DFT results

RbCu3O2 (0001) (P-3m1) by DFT (r2SCAN) (remark: may be polar) => surface formation energy 0.6 J m-2
Hf2Zn3Al3 (P4mm) by DFT (r2SCAN) => compression modulus 115 GPa
Zr6FeTe2 (P-62m), (11-20) surface by DFT (r2SCAN) => surface formation energy 1.3 J m-2
thortveitite (Sc2Si2O7) (C2/m) by DD-RSH-CAM => calculated smallest vertical gap relative to the band gap E_g, both from DD-RSH-CAM 0.11 eV
β-cadmium diphosphide, Co interstitial by DFT (r2SCAN) (remark: with the framework broken) => binding energy of a single interstitial Co atom -1.42 eV
Li2Cd2O3 (R-3m) by hybrid DFT (HSE06) => calculated band gap 2.5 eV
ScMg2Pt (Fm-3m) by DFT (r2SCAN) => compression modulus 92 GPa
Sr3CaTi4O12 (C2) by r2SCAN+rVV10 => ΔE_f -3.5 eV/atom
Zr5Pb3Sn (10-12) (P63/mcm) by DFT (r2SCAN) => surface formation energy 1.4 J m-2
Cs3ErTe3 (C2/m) by DFT (r2SCAN) (remark: 4f levels left out) => calculated band gap 2.5 eV
LiNbO3-type zinc metastannate by an optimally tuned hybrid with spin-orbit coupling => calculated band gap 3.8 eV [expt.: band gap = 3.4 eV]
Pd7B3 (10-10) (P63mc) by RPBE => surface formation energy 1.2 J m-2
Sr2Pt2Ga (11-1) (C2/c) by the study of adsorption in BEEF-vdW (on RPBE's structures) => Bayesian error estimate σ for the adsorption energy of hydrogen (BEEF-vdW) 0.07 eV, BEEF-vdW ensemble spread in ΔE_ads(CO) 0.16 eV, standard deviation of E_ads(H) − E_ads(CO) over the BEEF-vdW ensemble 0.14 eV
Sc2TiPt3 (103) (P4/mmm) by DFT (PBEsol) => WF 3.8 eV
CdZn2O3 (Cc) by r2SCAN+rVV10 => electron effective mass m* 0.13 m₀
ZrTi2 (30-31) (P6/mmm) by DFT (r2SCAN) => surface formation energy 2.0 J m-2